formula, symmetry, theory, remark, result
BeCo2O3, Imm2, MACE-MPA-0 (machine-learned potential), not the ground state, shear modulus (Hill average) 38.78 GPa; Young's modulus (Hill average) 105.5 GPa
YFeO3, No. 221, PET-OMat-S (machine-learned potential), -, shear modulus (Hill average) 83.21 GPa; Young's modulus (Hill average) 191.8 GPa; elastic constant C11 225.5 GPa; elastic constant C12 25.10 GPa; elastic constant C44 73.47 GPa; Poisson's ratio (Hill average) 0.152